{"compound": "AlF3", "system": "fluorine recoil atom, α-AlF3 structure, struck atom bonded to 2 Al, 176-atom cell, T = 0 K, recoil along [0.86 0.14 -1 0.32] (four-index hexagonal axes), 29° off the nearest bond vector, passing 0.9 Å from the Al atom 1.6 Å ahead, one 29.7 eV recoil run", "method": "HSE06 on r2SCAN geometries", "remark": "not checked against measurements", "stored defect energy after relaxation [eV]": 5.52}
{"compound": "GaN", "space_group": "P63mc", "system": "nitrogen recoil atom, hexagonal wurtzite lattice, struck atom bound to 4 gallium atoms, cell of 192 atoms at 0 K, a single 29.7 eV recoil in the [-0.37 1 -0.63 0.32] direction, 20° from heading straight for a bonded atom, initial line of flight missing the gallium atom 1.8 Å ahead by 0.7 Å", "method": "PBEsol on r2SCAN geometries", "remark": "not checked against measurements", "stored defect energy after relaxation [eV]": 6.79}
{"compound": "Si3N4", "system": "silicon recoil atom, β-Si3N4 lattice, 182 atoms, T = 0 K, one run, 106 eV primary knock-on atom with 4 bonds to N, launched about 3° off [0001] at 31° to the vector to a bonded neighbour, aimed to miss the Si atom 2.9 Å ahead by 0.1 Å", "method": "HSE06 on r2SCAN geometries", "remark": "not checked against measurements", "stored defect energy after relaxation [eV]": 18.74}
{"compound": "MoS2", "system": "recoiling Mo atom, 2H polytype, bonded to 6 S, 150-atom cell at 0 K, at r2SCAN+rVV10's lattice, kicked about 3° off [0001], 48° from pointing at a bonded neighbour, on a line that passes 0.2 Å from the S atom 4.7 Å ahead", "method": "r2SCAN molecular dynamics", "remark": "not checked against measurements", "stored defect energy after relaxation (17.2 eV PKA) [eV]": 7.30}
{"compound": "AlSb", "space_group": "F-43m", "system": "aluminum recoil atom, one simulation of a primary knock-on atom with 4 bonds to antimony, 0 K cell of 144 atoms, launched with 13.1 eV roughly 3° off [111] and 3° from head-on toward a bonded neighbor, launch line passing 0.1 Å from the antimony atom 2.7 Å ahead", "method": "PBEsol on r2SCAN geometries", "remark": "not checked against measurements", "stored defect energy after relaxation [eV]": 3.82}
{"compound": "BN", "system": "boron recoil atom, hexagonal BN structure, atom with 3 N neighbours, 192 atoms at 0 K, lattice from r2SCAN+rVV10, recoil direction [-0.54 -0.46 1 0.4] (43° from a bond), passing 0.8 Å from the B atom 5.0 Å along the path", "method": "r2SCAN molecular dynamics", "remark": "not checked against measurements", "stored defect energy after relaxation (35.7 eV PKA) [eV]": 15.40}
{"compound": "InGaZnO4", "system": "oxygen recoil atom, layered, Ga/Zn ordered, cell edges b < a < c, bound to 1 Ga and 3 In, 182 atoms in the cell, 0 K, PKA direction some 3° off [010] (43° from the nearest bond direction), aimed 0.2 Å wide of the O atom 3.3 Å ahead, one 15.7 eV recoil trajectory", "method": "HSE06 on r2SCAN geometries", "remark": "not checked against measurements; may depend on the k-points and the cell's size", "stored defect energy after relaxation [eV]": 6.28}
{"compound": "GaSb", "space_group": "F-43m", "system": "antimony recoil atom, one simulation of a primary knock-on atom with 4 bonds to gallium, 0 K cell of 144 atoms, launched with 8.29 eV roughly 3° off [-1-1-1] and 3° from head-on toward a bonded neighbor, launch line passing 0.1 Å from the gallium atom 2.6 Å ahead", "method": "HSE06 on r2SCAN geometries", "remark": "not checked against measurements", "stored defect energy after relaxation [eV]": 4.65}
{"compound": "WSe2", "system": "tungsten recoil atom, 2H phase, Se coordination 6, 150 atoms, 0 K, r2SCAN+rVV10 a and c, Miller-Bravais recoil direction [0.69 0.31 -1 -0.51], 31° from the nearest bond, impact parameter 1.3 Å relative to the Se atom 2.2 Å ahead, one trajectory, recoil energy 27.1 eV", "method": "RPBE on r2SCAN geometries", "remark": "not checked against measurements", "stored defect energy after relaxation [eV]": 9.24}
{"compound": "SiC", "space_group": "P63mc", "system": "carbon recoil atom, 4H polytype, PKA on one of the inequivalent sites with 4 Si nearest neighbors, 192-atom supercell at 0 K, recoil along [-1 0.52 0.48 0.73], 45° from the direction to a bonded neighbor, impact parameter 0.9 Å with the Si atom 4.3 Å ahead", "method": "r2SCAN molecular dynamics", "remark": "not checked against measurements", "stored defect energy after relaxation (29.7 eV PKA) [eV]": 11.86}